First-principles data

Compound & Case & Method & Remark & d(Ti–Cl) [Å] & Shortest Ti–N bond length to the surface [Å] & Longest adsorbate–surface Ti–N bond [Å] & Height relative to the topmost heavy atom of the surface before adsorption [Å] \\
\hline
TiN(111) slab capped by a complete layer of NH in place of the next N plane & Ti atom (in Cl2Ti; bonded to 2 Cl, and to 3 N of the surface) of the adsorbed product of the step N-TiCl3* + H → N-TiCl2* + HCl (earlier: TiCl4 binds at N-H and loses Cl as HCl), adsorbate coverage of 1.08 per nm² & r²SCAN+rVV10 & an idealized termination; the product may have lower forms & 2.34 & 1.83 & 2.10 & 1.2 \\